Computed values

Task: estimate the r²SCAN result for an O atom (bonded to 2 Ga and 1 Zn at 1.89 to 1.96 Å) in low-density amorphous structure of InGaZnO$_4$ at 4.75 grams per cubic centimetre (quenched, defect-free, sample ID 5) (remark: such values missed their lab check; a learned potential made the glass).
Answer: ¹⁷O C_Q 3.25 MHz and electric-field-gradient (EFG) asymmetry η 0.70

Task: estimate the r2SCAN+rVV10 result for an Rh(110) substrate with a pseudomorphic Pt coating.
Answer: ε$_∥$ vs. own fcc (110) (+ tensile, − compressive) -3.5 %

Q: What does r2SCAN+rVV10 give for ZrO$_2$, polar orthorhombic phase (Pca21) ((101) film, ε$_{xx}$ = ε$_{yy}$ = 0%)?
A: The mean Bader charge on Zr atoms is 2.69 e and the mean Bader charge on O atoms is -1.35 e.

Task: estimate the B2GP-PLYP-D3(BJ)//ωB97X-D3(BJ) result for gaseous HfCl4(NH3) (name: amminetetrachlorohafnium) (remark: not checked against measurements).
Answer: first vertical ionization energy 11.09 eV, first adiabatic ionization energy 10.02 eV, E(neutral) − E(anion) with both at the neutral equilibrium geometry 0.11 eV, EA_adiab 0.66 eV and first VDE of the corresponding monoanion 1.53 eV

Q: What does optB88-vdW//rev-vdW-DF2 give for the splitting of Al(CH$_3$)$_2$ClF* into Al(CH$_3$)ClF* and CH$_3$* on the Al$_3$Ti(110) surface with aluminum as the outermost layer (remark: this method puts whole depositions too far uphill)?
A: The reaction energy relative to isolated adsorbed species, without coadsorbate interactions is 0.00 eV.

Task: estimate the HSE06 ΔSCF on r2SCAN+rVV10 geometries result for an F atom (bonded to Hf, and to Si of the surface) of intact adsorbed HfF4 on dried amorphous SiO2, with strained, exposed Si and 1.4 free OH per nm² (coverage 0.69 per nm²) (remark: not checked against measurements; one small patch, and a learned potential made the glass; the surface is metastable, as it has a lower form; partly dissociated, with a bond stretched by over 18%; at best metastable, as a reacted form is lower).
Answer: ΔBE(F 1s) vs. F bonded to Hf in HfF$_4$(g) 0.15 eV

Q: What does HSE06 + Boltzmann transport with a constant mean free path give for SrIn2 (P63/mmc) (r2SCAN structure) (remark: the same calculation in r2SCAN missed its lab check; the mean Hall coefficient's sign depends on the scattering that is assumed; may not be converged; so anisotropic that a polycrystal's value can lie far from the mean)?
A: The initial slope dρ_H/dB of the ordinary Hall resistivity for B ∥ a at 295 K (negative if electron-like) is -15.9 ×10⁻¹⁰ m³/C, the normal Hall coefficient at 295 K in a weak magnetic field parallel to c (negative for n-type conduction) is -43.0 ×10⁻¹⁰ m³/C and the directionally averaged low-field Hall coefficient R$_0$ at T = 295 K is -24.9 ×10⁻¹⁰ m³/C.

Task: estimate the scalar-relativistic PBE0 result for a two-atom system of uncharged In and Re in free space (unrestricted formalism, lowest electronic state obtained) (remark: unlike r2SCAN's).
Answer: number of unpaired electrons (n$_α$ − n$_β$) at r = 0.9 Å 0.00